crystal, symmetry, system, method, remark, result
PtHg2GaPb2, R-3m, "Ag substituting for Pt, 1 in 4", PBE, -, lattice constant a 4.775 Å; lattice constant c 24.30 Å; mean distance from the doped site to its 8 nearest neighbours 3.021 Å; change in volume per atom 1.505 %
BiS₂Sb₃Te₄(010), Cm, 6.3 Å thin film, LDA, "doubtful: the cells may differ in a second way, such as a distortion that only some of them made, so their differences needn't come from the stated change", calculated band gap 0.0 eV